{"compound": "SiO2 (amorphous, Si-CH3 coverage 4.1 nm⁻²)", "system": "O atom (in C2H4O; bonded to C, and to Si of the surface) of reacted MeCHO (turned into C3H7O (with CH3 from the slab, on Si)), at a coverage of 0.69/nm²", "method": "PBEsol ΔSCF on r2SCAN+rVV10 geometries", "remark": "its lab check passed, but had no case like this; one small patch, and a learned potential made the glass; other products may be lower", "core-level O 1s binding energy (from the vacuum level of the adsorbate-free surface, calibrated to one measured line) [eV]": 536.87, "core-level O 1s binding-energy shift (relative to the substrate's own line) [eV]": -0.43}